Computed values

When λ-PrBO3 is calculated with G₀W₀@r2SCAN (remark: 4f levels left out), the computed E_g,dir − E_g (G0W0, no excitonic effects) is 0.00 eV.
We ran G₀W₀@r2SCAN on monoclinic Rb2Li2SnO4 in C2/m and found that its computed E_g,dir − E_g (G0W0, no excitonic effects) is 0.29 eV.
When monoclinic Li2C2O4 in C2/m is calculated with G₀W₀@r2SCAN, the computed E_g,dir − E_g (G0W0, no excitonic effects) is 0.29 eV.
We ran G₀W₀@r2SCAN on orthorhombic Li2(ClO2)(ClO4) in Pmn21 and found that its computed E_g,dir − E_g (G0W0, no excitonic effects) is 0.16 eV.
We ran G₀W₀@r2SCAN on orthorhombic NaSr2ScSe4 in Cmmm and found that its computed E_g,dir − E_g (G0W0, no excitonic effects) is 0.00 eV.
We ran G₀W₀@r2SCAN on tetragonal Cs2SiH2Br4 in P4/mmm and found that its computed E_g,dir − E_g (G0W0, no excitonic effects) is 0.22 eV.
When monoclinic CsB3O5 in Cc is calculated with G₀W₀@r2SCAN, the computed E_g,dir − E_g (G0W0, no excitonic effects) is 0.16 eV.
We ran G₀W₀@r2SCAN on hexagonal Ca(SeH)Br in P63mc and found that its computed E_g,dir − E_g (G0W0, no excitonic effects) is 0.00 eV.
We ran G₀W₀@r2SCAN on triclinic K2Si5S11 in P1 and found that its computed E_g,dir − E_g (G0W0, no excitonic effects) is 0.02 eV.
We ran G₀W₀@r2SCAN on NaSi2BO6 in C2 and found that its computed E_g,dir − E_g (G0W0, no excitonic effects) is 0.00 eV.
When monoclinic Ca2Ti3O8 in C2/m is calculated with G₀W₀@r2SCAN, the computed E_g,dir − E_g (G0W0, no excitonic effects) is 0.18 eV.
We ran G₀W₀@r2SCAN on monoclinic K2TlAc3Se6 in C2/m and found that its computed E_g,dir − E_g (G0W0, no excitonic effects) is 0.29 eV.
When K2Ge4O9 in P63/m is calculated with G₀W₀@r2SCAN, the computed E_g,dir − E_g (G0W0, no excitonic effects) is 0.21 eV.
We ran G₀W₀@r2SCAN on ScHCl2 in P63/mmc and found that its computed E_g,dir − E_g (G0W0, no excitonic effects) is 0.03 eV.
We ran G₀W₀@r2SCAN on monoclinic RbGeH3 in P21/m and found that its computed E_g,dir − E_g (G0W0, no excitonic effects) is 0.09 eV.
We ran G₀W₀@r2SCAN on K4Se3 in R-3m and found that its computed E_g,dir − E_g (G0W0, no excitonic effects) is 0.00 eV.
We ran G₀W₀@r2SCAN on monoclinic Cs3PO3S in P21/m and found that its computed E_g,dir − E_g (G0W0, no excitonic effects) is 0.00 eV.
When tetragonal Sr3SiO5 in P4/ncc is calculated with G₀W₀@r2SCAN, the computed E_g,dir − E_g (G0W0, no excitonic effects) is 0.02 eV.
We ran G₀W₀@r2SCAN on tetragonal RbBe2PS in I4mm and found that its computed E_g,dir − E_g (G0W0, no excitonic effects) is 0.08 eV.
When hexagonal LaAcCl6 in P-6 is calculated with G₀W₀@r2SCAN, the computed E_g,dir − E_g (G0W0, no excitonic effects) is 0.00 eV.
We ran G₀W₀@r2SCAN on monoclinic KLaMgMoO6 in P21/m and found that its computed E_g,dir − E_g (G0W0, no excitonic effects) is 0.08 eV.
We ran G₀W₀@r2SCAN on orthorhombic Rb2TiO3 in Cmcm and found that its computed E_g,dir − E_g (G0W0, no excitonic effects) is 0.00 eV.
We ran G₀W₀@r2SCAN on orthorhombic Na2O2 in Immm and found that its computed E_g,dir − E_g (G0W0, no excitonic effects) is 0.29 eV.
We ran G₀W₀@r2SCAN on Cs2ScGaS4 in C2 and found that its computed E_g,dir − E_g (G0W0, no excitonic effects) is 0.00 eV.
When monoclinic BaS4O13 in C2/c is calculated with G₀W₀@r2SCAN, the computed E_g,dir − E_g (G0W0, no excitonic effects) is 0.00 eV.
We ran G₀W₀@r2SCAN on orthorhombic LiGaS2 in Pna21 and found that its computed E_g,dir − E_g (G0W0, no excitonic effects) is 0.00 eV.
When antiperovskite Mg3PN is calculated with G₀W₀@r2SCAN, the computed E_g,dir − E_g (G0W0, no excitonic effects) is 0.00 eV.
When vaterite-type YBO3 in C2/c is calculated with G₀W₀@r2SCAN, the computed E_g,dir − E_g (G0W0, no excitonic effects) is 0.02 eV.
We ran G₀W₀@r2SCAN on hexagonal H2SiO2 in P6122 and found that its computed E_g,dir − E_g (G0W0, no excitonic effects) is 0.00 eV.
When trigonal BaSrH3Cl in P3m1 is calculated with G₀W₀@r2SCAN, the computed E_g,dir − E_g (G0W0, no excitonic effects) is 0.18 eV.
We ran G₀W₀@r2SCAN on tetragonal CsAgH2 in I-42d and found that its computed E_g,dir − E_g (G0W0, no excitonic effects) is 0.00 eV.
When cubic BaSrZrSnO6 in F-43m is calculated with G₀W₀@r2SCAN, the computed E_g,dir − E_g (G0W0, no excitonic effects) is 0.00 eV.